double perovskite Ba₂MoO₆Zn(110) surface, 5.8 Å slab by PBE → computed E_g^dir 2.281 eV
WMoSe2Te2 [Cm], sheet, 1 layer by rev-vdW-DF2 → conduction band minimum below the vacuum level 3.84 eV
diamond-cubic Ge [Fd-3m], neutral Ge interstitial, 32-atom cell, from the pure elements by PET-MAD-S 1.6 (machine-learned potential) → formation energy E_f 3.87 eV
zirconium titanium silicide ZrTi₃Si₈ [Amm2], Al_Si defect (next to 2 Si, 4 Ti and 2 Zr), on 1 of 24 sublattice sites by r²SCAN → substitutional energy 0.23 eV
gallium aluminum phosphide Ga₂AlP₃ [P3m1], (112̄0) surface, 5.7 Å slab by HSE06@PBE → conduction band minimum below the vacuum level 4.88 eV
potassium silver tantalum sulfide K₂AgTaS₄ [Fddd], (010) surface, 16.9 Å slab by PBE → conduction band minimum below the vacuum level 3.21 eV
ScGa [Pm-3m] by PBEsol → density of states within about 0.2 eV of the Fermi energy 0.470 states/eV per atom, average Fermi velocity 4.064 10⁵ m/s
Ti3MoAl8 [Imm2], neutral Al vacancy (site 7 of 8), 24-atom cell by PBE → density of states within about 0.4 eV of the Fermi energy 0.556 states/eV per atom